Relaxed structures from a DFT study of Sn on In's site at the In core of the 30° Shockley partial in InP (F-43m)

They can include metastable forms and reference structures, such as a clean host or a free molecule. Learned potentials proposed many of the starting structures, and made any amorphous part.

The defect in the dipole's cell (In287P288Sn, charge +3), relaxed in r2SCAN:
576
Lattice="22.3452 -20.4671 0.9988 21.172 20.4671 -0.9253 0 0 16.707" pbc="T T T"
P 13.007 9.782 -0.401
P 27.512 9.783 -0.256
In 15.433 10.626 -0.281
In 29.908 10.643 -0.348
P 15.465 13.197 -0.264
P 17.895 6.387 -0.226
P 25.14 6.375 -0.19
In 20.311 7.226 -0.189
In 27.535 7.236 -0.245
P 20.284 9.782 -0.21
In 22.696 10.628 -0.204
P 22.7 13.184 -0.17
In 17.894 14.035 -0.184
In 25.105 14.036 -0.203
P 22.807 2.965 -0.101
In 25.2 3.824 -0.121
P 17.963 16.598 -0.1
P 25.129 16.59 -0.123
In 20.392 17.467 -0.072
In 15.862 0.441 0.037
In 22.944 0.414 0.034
P 13.525 -0.481 0.14
In 20.703 -2.984 0.174
In 13.551 -3.034 0.291
In 27.981 -3.003 0.258
P 30.523 -7.243 0.402
P 32.964 -3.77 0.402
In 11.178 -6.564 0.479
In 32.943 -6.368 0.499
P 11.228 -4.051 0.49
P 8.74 -7.287 0.614
In 6.348 -3.009 0.732
In 35.394 -2.961 0.841
P 6.39 -0.447 0.865
In 4.058 0.466 0.982
P 42.931 -0.438 1.075
In 40.544 0.434 1.13
P 35.566 -0.378 1.246
P 4.408 3 1.238
In 6.862 3.827 1.302
P 6.922 6.384 1.42
In 35.944 3.904 1.508
P 35.966 6.441 1.55
P 9.974 -0.639 1.628
In 9.361 7.193 1.619
P 11.893 2.918 1.717
P 33.513 3.119 1.7
In 31.132 7.307 1.712
P 31.133 9.842 1.729
In 11.795 10.651 1.67
In 14.303 3.821 1.846
P 14.245 6.379 1.766
P 28.757 6.399 1.837
P 16.653 9.786 1.817
In 26.307 10.633 1.841
In 28.793 3.851 1.916
P 21.524 6.377 1.907
In 16.668 7.225 1.85
In 23.93 7.227 1.9
P 23.903 9.78 1.883
In 19.074 10.628 1.876
P 19.093 13.189 1.907
P 26.305 13.185 1.872
In 21.509 14.042 1.926
P 31.298 -0.436 2.026
P 19.184 2.975 1.959
P 26.417 2.969 1.973
In 21.592 3.823 1.979
P 21.566 16.601 2.012
In 23.98 17.467 1.99
P 24.171 -0.447 2.129
In 12.245 0.407 2.142
In 19.354 0.427 2.142
In 26.554 0.42 2.109
In 21.944 -16.615 2.235
P 16.954 -0.426 2.188
P 19.526 -17.48 2.277
P 22.007 -14.059 2.326
In 24.427 -13.21 2.336
In 21.994 -6.394 2.342
P 21.927 -3.84 2.268
In 17.105 -2.978 2.3
In 24.335 -2.999 2.283
In 17.208 -13.183 2.389
P 24.447 -10.651 2.371
P 17.201 -10.636 2.419
In 19.613 -9.79 2.371
In 26.868 -9.812 2.419
P 19.583 -7.237 2.356
P 26.859 -7.248 2.391
In 14.755 -6.397 2.444
P 14.712 -3.844 2.406
P 29.237 -3.835 2.375
In 31.655 -2.985 2.432
Sn 33.522 0.685 2.402
In 29.279 -6.407 2.47
In 9.963 -3.102 2.473
P 31.727 -10.695 2.566
In 12.376 -9.804 2.562
P 12.359 -7.262 2.604
P 34.166 -7.232 2.61
In 7.534 -6.437 2.711
In 36.599 -6.414 2.815
P 7.559 -3.887 2.771
In 7.821 0.426 2.798
P 36.661 -3.84 2.895
In 39.116 -3.019 2.996
P 2.965 -0.44 3.086
In 0.581 0.437 3.135
P 39.363 -0.464 3.207
In 37.003 0.403 3.308
P 8.135 2.925 3.375
P 37.108 2.972 3.552
In 10.593 3.717 3.745
P 10.584 6.303 3.73
In 34.781 7.291 3.656
In 32.348 4.011 3.822
P 32.352 6.523 3.794
In 13.001 7.201 3.837
P 13.007 9.778 3.776
In 29.922 10.665 3.832
In 27.545 7.249 3.929
P 27.524 9.798 3.92
In 15.432 10.624 3.896
P 15.459 13.194 3.912
P 15.527 2.969 3.972
P 30.026 2.979 3.983
In 17.951 3.818 4.03
P 17.887 6.375 3.952
P 25.15 6.381 3.987
In 20.303 7.223 3.989
P 20.285 9.782 3.967
In 22.697 10.635 3.973
P 22.713 13.194 4.006
In 17.887 14.03 3.998
In 25.123 14.054 3.973
P 22.815 2.97 4.076
In 25.207 3.829 4.055
P 17.949 16.593 4.089
P 25.187 16.614 4.053
In 20.374 17.459 4.11
P 27.748 -0.458 4.222
P 20.591 -0.436 4.22
In 15.664 0.425 4.238
In 22.98 0.421 4.214
In 30.111 0.415 4.163
P 23.13 -17.475 4.32
In 25.556 -16.614 4.332
In 18.34 -16.609 4.377
P 25.629 -14.058 4.429
In 20.809 -13.2 4.421
P 23.21 -7.242 4.437
In 18.382 -6.389 4.448
P 18.321 -3.837 4.381
P 25.565 -3.85 4.388
In 20.721 -2.988 4.353
In 27.976 -3.007 4.439
P 13.225 -0.435 4.368
P 18.395 -14.056 4.461
In 28.056 -13.216 4.499
P 28.09 -10.652 4.519
P 20.816 -10.644 4.457
In 16.008 -9.787 4.519
In 23.232 -9.8 4.455
P 15.979 -7.241 4.514
In 25.627 -6.409 4.468
In 13.477 -2.984 4.473
P 13.606 -10.645 4.614
In 30.518 -9.814 4.633
P 30.532 -7.232 4.575
P 32.994 -3.746 4.561
In 11.114 -6.351 4.666
In 32.951 -6.347 4.668
P 11.059 -3.764 4.684
P 8.734 -7.254 4.793
In 6.434 -3.001 4.901
In 35.461 -3.007 4.998
P 6.728 -0.442 4.992
In 4.284 0.425 5.128
P 42.888 -0.448 5.27
In 40.516 0.435 5.334
In 33.617 0.664 5.296
P 35.845 -0.481 5.42
P 4.442 2.979 5.404
In 6.884 3.81 5.459
P 6.932 6.374 5.583
In 35.981 3.932 5.653
P 35.989 6.464 5.727
In 9.364 7.194 5.787
In 11.794 10.653 5.843
P 11.841 2.884 5.925
P 33.584 3.13 5.859
P 14.23 6.356 5.947
In 31.134 7.309 5.902
P 31.133 9.843 5.91
In 14.273 3.79 6.035
P 28.759 6.398 6.01
In 16.655 7.213 6.027
P 16.648 9.777 5.994
In 26.305 10.629 6.015
P 19.189 2.976 6.132
P 26.422 2.969 6.149
In 28.799 3.849 6.052
P 21.524 6.378 6.082
In 23.93 7.227 6.072
P 23.901 9.779 6.058
In 19.07 10.623 6.053
P 19.093 13.185 6.084
P 26.298 13.179 6.054
In 21.51 14.042 6.1
P 31.483 -0.392 6.229
In 21.595 3.825 6.151
P 21.57 16.602 6.184
In 23.984 17.477 6.151
P 16.973 -0.435 6.285
P 24.178 -0.443 6.324
In 19.365 0.427 6.278
In 26.563 0.421 6.306
In 21.938 -16.61 6.414
P 19.521 -17.478 6.452
P 22.005 -14.055 6.503
In 24.423 -13.199 6.514
P 24.448 -10.642 6.546
P 19.587 -7.23 6.541
In 21.999 -6.391 6.523
P 14.712 -3.853 6.532
P 21.932 -3.836 6.455
P 29.262 -3.825 6.543
In 17.104 -2.985 6.456
In 24.34 -2.996 6.463
In 17.226 -13.169 6.563
P 17.21 -10.623 6.604
In 19.621 -9.782 6.552
In 26.871 -9.804 6.598
P 26.867 -7.24 6.567
In 14.761 -6.404 6.6
In 29.289 -6.398 6.643
In 31.678 -2.945 6.583
In 12.104 0.4 6.563
P 31.728 -10.694 6.739
In 12.376 -9.809 6.693
P 12.362 -7.268 6.692
P 34.163 -7.23 6.782
In 7.527 -6.45 6.903
In 9.927 -3.101 6.913
In 36.601 -6.434 7.002
P 7.528 -3.906 6.993
P 36.665 -3.866 7.091
In 39.108 -3.014 7.186
P 2.994 -0.428 7.184
In 7.678 0.442 7.225
In 0.601 0.437 7.27
P 39.346 -0.457 7.426
In 36.999 0.471 7.498
P 8.089 2.961 7.576
P 9.93 -0.629 7.739
P 37.123 3.014 7.724
In 34.775 7.315 7.821
In 10.56 3.737 7.941
In 32.35 3.944 7.941
P 10.574 6.317 7.908
P 32.369 6.475 7.964
In 12.996 7.205 8.013
P 13.006 9.782 7.95
In 29.908 10.643 8.013
P 15.555 2.974 8.145
P 17.893 6.389 8.128
In 27.537 7.235 8.101
P 20.283 9.783 8.145
P 27.513 9.783 8.097
In 15.434 10.62 8.077
In 22.695 10.63 8.15
P 15.466 13.188 8.098
P 30.011 3.008 8.152
In 17.965 3.837 8.201
In 25.202 3.826 8.226
P 25.141 6.377 8.163
In 20.309 7.228 8.164
P 22.698 13.185 8.185
In 17.892 14.033 8.176
In 25.104 14.037 8.151
P 25.128 16.591 8.233
In 30.19 0.47 8.28
P 22.808 2.967 8.252
P 17.962 16.598 8.268
In 20.391 17.466 8.289
P 20.547 -0.43 8.401
P 27.826 -0.445 8.387
In 15.86 0.442 8.391
In 22.949 0.416 8.392
P 23.137 -17.476 8.49
In 25.566 -16.617 8.492
In 20.706 -2.981 8.529
P 13.523 -0.48 8.493
In 18.364 -16.599 8.559
P 25.632 -14.06 8.595
P 18.404 -14.048 8.639
In 20.818 -13.194 8.6
P 20.825 -10.64 8.635
In 23.24 -9.795 8.634
P 23.221 -7.237 8.614
In 18.369 -6.381 8.626
In 25.637 -6.4 8.643
P 18.3 -3.827 8.56
P 25.584 -3.839 8.563
In 13.55 -3.034 8.645
In 27.999 -3.001 8.603
In 28.062 -13.23 8.667
P 28.09 -10.662 8.693
In 15.995 -9.778 8.695
P 15.96 -7.228 8.695
P 32.969 -3.762 8.733
P 13.58 -10.61 8.79
In 30.516 -9.822 8.809
P 30.526 -7.24 8.751
In 11.178 -6.563 8.833
In 32.944 -6.362 8.844
P 11.228 -4.05 8.844
P 8.74 -7.286 8.971
In 6.347 -3.008 9.088
In 35.419 -3.026 9.161
P 6.389 -0.446 9.223
In 4.056 0.466 9.342
P 42.942 -0.44 9.449
P 35.713 -0.457 9.529
In 40.557 0.432 9.514
P 4.406 3 9.593
In 6.861 3.827 9.656
In 35.994 3.945 9.823
P 6.92 6.384 9.774
P 35.983 6.472 9.891
P 9.974 -0.639 9.981
In 33.553 0.678 9.953
P 33.572 3.158 10.046
In 9.36 7.192 9.972
In 11.793 10.649 10.021
P 11.892 2.918 10.071
P 14.244 6.38 10.119
In 31.145 7.291 10.063
P 31.137 9.828 10.085
In 14.302 3.822 10.2
In 28.788 3.859 10.233
P 28.761 6.403 10.186
In 16.666 7.226 10.207
In 23.928 7.228 10.25
P 16.652 9.787 10.177
P 23.903 9.781 10.235
In 19.073 10.628 10.232
In 26.307 10.633 10.192
P 26.305 13.185 10.225
P 19.182 2.976 10.311
P 26.418 2.968 10.32
In 21.589 3.825 10.328
P 21.523 6.378 10.26
P 19.091 13.189 10.266
In 21.508 14.042 10.283
In 23.979 17.467 10.347
P 31.389 -0.438 10.446
P 21.565 16.601 10.373
P 16.952 -0.426 10.54
P 24.194 -0.442 10.48
In 12.244 0.408 10.496
In 19.351 0.428 10.493
In 26.584 0.42 10.454
P 19.533 -17.479 10.635
In 21.951 -16.613 10.592
P 21.935 -3.834 10.621
In 24.345 -2.994 10.633
P 22.01 -14.058 10.681
In 17.227 -13.167 10.735
In 24.43 -13.209 10.69
P 24.449 -10.649 10.724
In 19.621 -9.781 10.723
P 19.589 -7.23 10.709
P 26.863 -7.245 10.744
In 22 -6.388 10.694
P 29.251 -3.835 10.724
In 17.105 -2.978 10.653
P 17.209 -10.623 10.771
In 26.87 -9.81 10.773
In 14.755 -6.397 10.796
In 29.283 -6.409 10.821
P 14.711 -3.845 10.759
In 9.963 -3.102 10.826
In 31.676 -3.003 10.78
P 31.725 -10.696 10.919
In 12.377 -9.807 10.913
P 12.359 -7.264 10.957
P 34.161 -7.233 10.96
In 7.534 -6.437 11.067
P 7.56 -3.888 11.125
In 36.595 -6.424 11.175
In 7.823 0.427 11.152
P 36.647 -3.847 11.26
In 39.096 -3.015 11.354
P 2.963 -0.44 11.449
In 0.578 0.436 11.506
P 39.297 -0.45 11.573
In 36.949 0.483 11.643
P 8.135 2.925 11.728
P 37.109 3.022 11.902
In 34.785 7.285 12.003
In 10.594 3.718 12.099
In 32.317 3.96 12.148
P 10.584 6.303 12.083
P 32.365 6.48 12.145
P 13.006 9.78 12.13
In 13.001 7.203 12.19
In 29.925 10.66 12.183
P 15.527 2.969 12.325
P 29.989 3.006 12.334
P 17.887 6.374 12.306
P 25.148 6.382 12.337
In 20.304 7.222 12.343
In 27.542 7.252 12.276
P 20.286 9.78 12.321
P 27.524 9.799 12.272
In 15.429 10.63 12.255
In 22.698 10.633 12.327
P 15.453 13.202 12.278
In 25.125 14.052 12.327
P 22.812 2.969 12.424
In 17.951 3.817 12.384
In 25.202 3.832 12.399
P 22.715 13.192 12.36
In 17.882 14.036 12.353
P 17.937 16.601 12.445
P 25.19 16.612 12.406
In 30.129 0.472 12.504
In 20.366 17.461 12.466
P 27.781 -0.456 12.572
P 20.59 -0.437 12.568
In 15.663 0.425 12.591
In 22.98 0.42 12.555
P 23.129 -17.476 12.681
In 18.36 -16.597 12.733
In 25.555 -16.615 12.688
P 18.322 -3.838 12.734
P 25.573 -3.844 12.741
In 20.722 -2.988 12.704
P 13.224 -0.436 12.721
P 25.627 -14.059 12.784
P 18.397 -14.046 12.816
In 20.814 -13.195 12.775
P 20.818 -10.64 12.811
In 23.235 -9.797 12.809
P 23.213 -7.239 12.79
In 18.382 -6.39 12.8
In 25.63 -6.406 12.821
In 13.477 -2.985 12.826
In 27.988 -3.01 12.786
In 28.054 -13.219 12.854
P 28.087 -10.655 12.873
In 16.007 -9.789 12.871
P 15.978 -7.243 12.867
P 30.523 -7.241 12.931
P 32.97 -3.772 12.927
P 13.604 -10.65 12.966
In 30.514 -9.821 12.988
In 11.115 -6.354 13.019
In 32.944 -6.371 13.026
P 11.059 -3.767 13.037
P 8.736 -7.259 13.146
In 6.435 -3.001 13.255
In 35.417 -3.018 13.348
P 6.732 -0.442 13.346
In 4.289 0.425 13.482
P 42.85 -0.443 13.629
P 35.692 -0.444 13.71
In 40.468 0.437 13.697
P 4.444 2.979 13.759
In 6.886 3.811 13.813
P 6.932 6.374 13.937
In 35.986 3.944 14.018
P 35.979 6.47 14.086
In 9.364 7.194 14.142
In 33.532 0.675 14.211
P 33.563 3.157 14.229
In 31.14 7.292 14.25
In 11.795 10.651 14.199
P 11.842 2.884 14.278
P 14.231 6.357 14.301
P 16.649 9.777 14.348
P 31.135 9.829 14.259
In 14.274 3.791 14.388
In 28.766 3.869 14.416
P 21.525 6.376 14.435
P 28.753 6.411 14.362
In 16.656 7.213 14.381
In 23.93 7.225 14.425
P 23.902 9.777 14.411
In 19.071 10.623 14.405
In 26.305 10.627 14.369
P 19.094 13.185 14.434
P 26.299 13.177 14.407
P 19.19 2.974 14.484
P 26.403 2.967 14.496
In 21.596 3.823 14.504
In 21.511 14.041 14.452
P 21.572 16.601 14.533
In 23.985 17.476 14.502
P 31.366 -0.45 14.622
P 16.972 -0.436 14.637
In 19.365 0.425 14.628
In 26.549 0.418 14.642
P 24.167 -0.447 14.666
P 19.512 -17.479 14.815
In 21.933 -16.611 14.773
P 21.93 -3.838 14.807
In 17.104 -2.987 14.809
In 24.338 -2.999 14.814
P 21.999 -14.056 14.859
In 17.223 -13.169 14.918
In 24.419 -13.202 14.869
P 24.443 -10.645 14.901
In 19.619 -9.784 14.905
P 19.584 -7.232 14.894
P 26.858 -7.247 14.922
In 21.997 -6.393 14.876
P 14.712 -3.855 14.885
P 29.241 -3.84 14.905
In 12.106 0.401 14.917
P 17.206 -10.624 14.958
In 12.377 -9.816 15.048
In 26.866 -9.811 14.953
P 12.362 -7.274 15.046
In 14.76 -6.407 14.954
In 29.28 -6.413 15.001
In 31.664 -3.012 14.968
P 31.727 -10.695 15.094
P 34.161 -7.232 15.142
In 7.528 -6.451 15.254
P 7.529 -3.906 15.345
In 9.928 -3.101 15.266
In 36.589 -6.405 15.361
P 36.63 -3.824 15.459
In 39.085 -3.009 15.539
P 2.991 -0.428 15.532
In 0.598 0.436 15.613
In 7.682 0.443 15.578
P 39.245 -0.444 15.778
In 36.88 0.483 15.875
P 8.091 2.962 15.93
P 9.933 -0.63 16.092
P 37.093 3.019 16.095
In 34.768 7.307 16.191
In 10.562 3.738 16.295
In 32.309 3.943 16.33
P 10.576 6.318 16.262
P 32.358 6.472 16.327
In 12.997 7.206 16.367
P 15.557 2.974 16.498
P 29.971 3.015 16.503
In 17.967 3.835 16.555
P 27.764 -0.452 16.739
In 30.108 0.484 16.652
P 23.137 -17.477 16.843
In 25.565 -16.617 16.845
P 20.544 -0.433 16.752
In 18.345 -16.603 16.918
P 25.631 -14.061 16.949
P 18.298 -3.83 16.913
P 25.57 -3.847 16.918
P 18.392 -14.052 16.996
In 20.808 -13.199 16.956
In 28.062 -13.231 17.021
P 28.089 -10.664 17.047
P 20.818 -10.645 16.989
In 23.234 -9.8 16.989
P 15.958 -7.232 17.049
P 23.213 -7.243 16.968
In 18.367 -6.385 16.98
In 25.629 -6.406 16.999
P 13.577 -10.617 17.148
In 15.991 -9.782 17.052
In 30.515 -9.824 17.164
